Calculated properties

Within HISS, PtPdIn (space group C2/m) is found to have an electronic DOS in a window of about ±0.2 eV centered on the Fermi energy of 0.224 states/eV per atom.
Within vdW-DF3-opt2, HfRhPtIn (space group I4̄m2, no. 119) is found to have an electronic DOS in a window of about ±0.2 eV centered on the Fermi energy of 0.370 states/eV per atom and a mean Fermi velocity ⟨vF⟩ of 2.608 10⁵ m/s.
Co₅Ga (space group Cmmm, no. 65) was studied in PBEsol, where its electronic DOS in a window of about ±0.2 eV centered on the Fermi energy equals 1.317 states/eV per atom, its spin polarisation near the Fermi level equals -65.40 %, its VRH shear modulus G equals 84.17 GPa, its VRH Young's modulus equals 223.2 GPa, its max. atomic spin moment ms equals 1.457 Bohr magnetons and its ν (Hill average) equals 0.326.
TiTaB₂ (space group Amm2, no. 38) was studied in PBEsol, where its electronic DOS in a window of about ±0.2 eV centered on the Fermi energy equals 0.382 states/eV per atom, its mean Fermi velocity ⟨vF⟩ equals 4.628 10⁵ m/s, its VRH shear modulus G equals 210.7 GPa, its VRH Young's modulus equals 498.1 GPa, its directionally averaged bare plasma frequency equals 4.835 eV and its bulk resistivity × MFP, directional mean equals 11.01 10⁻¹⁶ Ω m².
Hg₂OS (space group Cm, no. 8) (using the Cd₂OS cell parameters) was studied in PBEsol, where its electronic DOS in a window of about ±0.2 eV centered on the Fermi energy equals 0.065 states/eV per atom.
Nb3Au (space group Pm-3n) (+1.5% biaxial strain in the (111) plane) was studied in HISS, where its electronic DOS in a window of about ±0.2 eV centered on the Fermi energy equals 1.107 states/eV per atom, its energy relative to the unstrained structure equals 5.396 meV per atom and its mean in-plane normal stress in the tension-positive convention equals 3.561 GPa.
Within r2SCAN, Sc₂O (space group P4/nmm, no. 129) is found to have an electronic DOS in a window of about ±0.2 eV centered on the Fermi energy of 0.694 states/eV per atom.
Pt2CdGa (space group P4/mmm) was studied in mBEEF, where its electronic DOS in a window of about ±0.2 eV centered on the Fermi energy equals 0.290 states/eV per atom.
Within PBEsol, ZnV₄GaC₂ (space group P6̄m2, no. 187) is found to have an electronic DOS in a window of about ±0.2 eV centered on the Fermi energy of 0.495 states/eV per atom, a VRH shear modulus G of 125.6 GPa, a VRH Young's modulus of 306.4 GPa, an elastic stiffness coefficient c11 of 361.6 GPa, an elastic stiffness coefficient c12 of 85.64 GPa and an elastic stiffness coefficient c13 of 110.3 GPa.
Within LDA (VWN), CaMgZnAl (space group F4̄3m, no. 216) (at 1.5 GPa) is found to have an electronic DOS in a window of about ±0.2 eV centered on the Fermi energy of 0.310 states/eV per atom and a mean Fermi velocity ⟨vF⟩ of 9.110 10⁵ m/s.
MgTi2Sn (space group P4/mmm) was studied in PBEsol, where its electronic DOS in a window of about ±0.2 eV centered on the Fermi energy equals 1.003 states/eV per atom, its mean Fermi velocity ⟨vF⟩ equals 3.013 10⁵ m/s, its VRH shear modulus G equals 58.12 GPa, its VRH Young's modulus equals 145.6 GPa, its elastic stiffness coefficient c11 equals 143.8 GPa and its elastic stiffness coefficient c12 equals 75.22 GPa.
TiNb2TaC4 (space group Pmmm) was studied in r²SCAN-L, where its electronic DOS in a window of about ±0.2 eV centered on the Fermi energy equals 0.356 states/eV per atom.
BaAuSi (space group P6̄m2, no. 187) was studied in HSEsol, where its electronic DOS in a window of about ±0.2 eV centered on the Fermi energy equals 0.590 states/eV per atom and its mean Fermi velocity ⟨vF⟩ equals 5.072 10⁵ m/s.
FeNiP (space group P6̄2m, no. 189) was studied in LDA, where its electronic DOS in a window of about ±0.2 eV centered on the Fermi energy equals 0.714 states/eV per atom, its spin polarisation near the Fermi level equals -66.43 % and its max. atomic spin moment ms equals 1.296 Bohr magnetons.
Within HISS+SOC, LaZr₂Ni (space group P4/mmm, no. 123) is found to have an electronic DOS in a window of about ±0.2 eV centered on the Fermi energy of 0.799 states/eV per atom and a mean Fermi velocity ⟨vF⟩ of 3.451 10⁵ m/s.
Within MS-PBEl, VFeF6 (space group R-3) is found to have an electronic DOS in a window of about ±0.2 eV centered on the Fermi energy of 0.635 states/eV per atom, a spin polarisation near the Fermi level of -100 % and a max. atomic spin moment ms of 4.075 Bohr magnetons.
Sr₂CuCoSi₂ (space group P4̄m2, no. 115) was studied in r²SCAN+rVV10, where its electronic DOS in a window of about ±0.2 eV centered on the Fermi energy equals 0.476 states/eV per atom, its spin polarisation near the Fermi level equals 1.94 % and its max. atomic spin moment ms equals 1.262 Bohr magnetons.
Within LDA, ordered In₀.₅Ga₀.₅Te (space group P4/mmm, no. 123) (at 1.5 GPa) (remark: doubtful) is found to have an electronic DOS in a window of about ±0.2 eV centered on the Fermi energy of 0.457 states/eV per atom and a mean Fermi velocity ⟨vF⟩ of 7.952 10⁵ m/s.
Within r2SCAN, MoGeSi (space group Cmmm) is found to have an electronic DOS in a window of about ±0.2 eV centered on the Fermi energy of 0.090 states/eV per atom, a directionally averaged bare plasma frequency of 2.172 eV and a bulk resistivity × MFP, directional mean of 63.19 10⁻¹⁶ Ω m².
PdNi₃Si₂ (space group P4mm, no. 99) was studied in r2SCAN, where its electronic DOS in a window of about ±0.2 eV centered on the Fermi energy equals 0.147 states/eV per atom, its directionally averaged bare plasma frequency equals 3.527 eV, its in-plane Drude plasma frequency equals 3.661 eV, its intraband plasma frequency ωp (E ∥ c) equals 3.241 eV, its bulk resistivity × MFP, directional mean equals 25.24 10⁻¹⁶ Ω m² and its basal-plane ρλ equals 22.98 10⁻¹⁶ Ω m².
Within rSCAN, Hf2S3Te (space group P3m1) is found to have an electronic DOS in a window of about ±0.2 eV centered on the Fermi energy of 0.200 states/eV per atom.
Within LAK, Zr₃S₄Te₂ (space group P3m1, no. 156) is found to have an electronic DOS in a window of about ±0.2 eV centered on the Fermi energy of 0.191 states/eV per atom.
Ti₂S₃ (space group R3̄m, no. 166) was studied in rVV10 (remark: doubtful: it relaxed to a cell whose proportions differ from the given one's by over 8%), where its electronic DOS in a window of about ±0.2 eV centered on the Fermi energy equals 0.579 states/eV per atom.
ZrNbSb (space group I4/mmm) (+1% biaxial strain in the (100) plane) was studied in PBEsol, where its electronic DOS in a window of about ±0.2 eV centered on the Fermi energy equals 0.590 states/eV per atom, its energy relative to the unstrained structure equals 1.832 meV per atom and its mean in-plane normal stress in the tension-positive convention equals 1.291 GPa.